DFT-PBEsol run on RbCuCl3 [I4/mcm], (100) surface, 3.5 Å film (remark: doubtful: the k-mesh, or the interpolation on it, may be too coarse) finished: average DOS within approximately ±0.2 eV of the Fermi level = 0.009 states/eV per atom
r2SCAN+SOC run on Ni3Cu [P4/mmm, No. 123], (110) surface, t_film = 3.5 Å finished: surface energy γ = 2.31 J m⁻²
DFT-r2SCAN run on zinc-blende BeS [F-43m], Bi substituting for Be, 3.7% Bi (remark: doubtful: the moment doesn't fit the electron count, so bands are partly filled on this k-mesh) finished: total magnetic moment per cell = 0.554 μ_B, maximum local spin moment = 0.108 μ_B
DFT-HSE06 run on Y2Ir3Si5 [C2/c, No. 15], silicon-site lead (PbSi) (site 1 of 3), 1-in-20 replacement finished: average DOS within approximately ±0.4 eV of the Fermi level = 0.253 states/eV per atom
DFT-r2SCAN run on Ir2Ni4GaSi [P-4m2, No. 115] finished: average DOS within approximately ±0.4 eV of the Fermi level = 0.731 states/eV per atom, spin polarization around the Fermi energy = -50.29 %, maximum local spin moment = 0.818 μ_B
PET-OMat-S (machine-learned potential) run on MnB4 [Pnnm, No. 58], (010) surface, t_film = 10.7 Å finished: surface energy γ = 3.71 J m⁻²
PBEsol+DMFT run on Ruddlesden-Popper Sr2TiO4, titanium-site copper (CuTi), 1-in-5 replacement finished: largest local d moment surviving at long times in the paramagnet = 0.454 μ_B, max. d-shell μ_inst = 0.967 μ_B
N12 run on Y4CuIn [P21/m, No. 11], (010) surface, t_film = 10.4 Å finished: calculated VBM–CBM gap = 0.00 eV
PET-OMat-S+D3(BJ) (machine-learned potential) run on BiSb5Se9 [Cm, No. 8] finished: formation energy from the elements = -0.30 eV per atom
r2SCAN+rVV10 run on CaMnOS [Cmc21, No. 36], (100) surface, t_film = 3.7 Å (remark: not the ground state; doubtful: the cells may differ in a second way, such as a distortion that only some of them made, so their differences needn't come from the stated change) finished: E_vac − E_CBM = 2.36 eV
DFT-HSE06 run on Cu2CrSe4 [P-42m, No. 111], ultrathin sheet, thickness of 2 layers finished: valence band maximum below the vacuum level = 5.43 eV
PET-OMat-S (machine-learned potential) run on In7NP3As3 [Imm2, No. 44], neutral indium vacancy (VIn) (site 6 of 7), 28-site supercell, all Δμ = 0 relative to the elemental phases finished: energy of formation = 3.84 eV
DFT-r2SCAN run on Ti4GaAlN2 [P-6m2, No. 187], (11-20) surface, t_film = 5.9 Å finished: average DOS within approximately ±0.2 eV of the Fermi level = 0.609 states/eV per atom
DFT-r2SCAN run on Ca2AuBi [Fm-3m], (110) surface, 5.3 Å film finished: average nearest-neighbor distance ⟨d_NN⟩ = 3.058 angstrom, distance between the top and bottom atomic planes of the slab = 3.019 angstrom, shortest interatomic distance = 2.979 angstrom
optB88-vdW run on Ca2PtPd [Fm-3m, No. 225], (110) surface, t_film = 7.3 Å finished: surface energy γ = 1.01 J m⁻²
r2SCAN+D3(BJ)-ATM run on Ti3Pd5 [P4/mmm, No. 123] finished: average DOS within approximately ±0.4 eV of the Fermi level = 0.694 states/eV per atom
DFT-PBEsol run on BaPdAg2In4 [R-3m, No. 166] finished: average DOS within approximately ±0.4 eV of the Fermi level = 0.414 states/eV per atom
DFT-PBEsol run on YCuSTe [P21/c, No. 14], (100) surface, t_film = 12.4 Å finished: surface energy γ = 0.82 J m⁻²
DFT-r2SCAN run on BaHg2 [Imma, No. 74], mercury-site gold (AuHg), 1-in-16 replacement finished: substitution energy E_sub = -0.33 eV
DFT-PBEsol run on Cr3Co [Pm-3n], neutral Cr vacancy, 32-atom cell finished: average DOS within approximately ±0.4 eV of the Fermi level = 1.387 states/eV per atom, spin polarization around the Fermi energy = 0.85 %, total magnetic moment per cell = 8.47 μ_B, maximum local spin moment = 0.654 μ_B
revPBE0 run on Hg2Zn2STe3 [Cm, No. 8] finished: calculated largest gap near E_F = 1.356 eV, calculated E_LUMO − E_HOMO = 1.356 eV
DFT-HSE06 run on SrInB2O6 [R-3, No. 148], boron-site aluminum (AlB), 1-in-8 replacement finished: average DOS within approximately ±0.4 eV of the Fermi level = 0.310 states/eV per atom
DFT-HSE06 run on Cu3SbSe4 [I-42m, No. 121], antimony-site magnesium (MgSb), 1-in-4 replacement finished: substitution energy E_sub = -0.34 eV
r2SCAN+D3(BJ)-ATM run on MgY2Zn4 [C2/m] finished: average DOS within approximately ±0.4 eV of the Fermi level = 0.516 states/eV per atom
HISS run on ScBi2S4Cl [C2/m, No. 12], (010) surface, t_film = 3.9 Å finished: calculated smallest direct gap = 3.643 eV
optB88-vdW run on HfZrMoZn [F-43m, No. 216], (110) surface, t_film = 9.3 Å finished: vacuum work function = 4.43 eV
r2SCAN+D3(BJ)-ATM+SOC run on La3TiPd12 [P4/mmm, No. 123], neutral palladium vacancy (VPd) (site 5 of 5), 32-site supercell, all Δμ = 0 relative to the elemental phases (remark: doubtful: it includes the strain energy of another functional's geometry) finished: energy of formation = 1.76 eV
DFT-PBEsol run on Cs2InCrI2Cl4 [I4/mmm, No. 139] finished: magnetic moment per atom = 0.30 Bohr magnetons per atom
r2SCAN+D3(BJ) run on Mg3Sc4Cu [P4/mmm], (110) surface, 6.9 Å film finished: vacuum work function = 3.46 eV
DFT-PBEsol run on MgPbSn4Se6 [P2/m, No. 10], neutral selenium vacancy (VSe) (site 2 of 4), 24-site supercell, all Δμ = 0 relative to the elemental phases finished: energy of formation = 2.15 eV
PET-OMat-S (machine-learned potential) run on Ca3Zn2Ga [P4/mmm, No. 123], (110) surface, t_film = 7.6 Å finished: surface energy γ = 0.59 J m⁻²
PBEsol+DMFT run on MgNi4O8 [R-3m, No. 166], oxygen-site selenium (SeO) (3-fold site), 1-in-16 replacement (remark: not the ground state) finished: largest local d moment surviving at long times in the paramagnet = 1.839 μ_B, max. d-shell μ_inst = 1.884 μ_B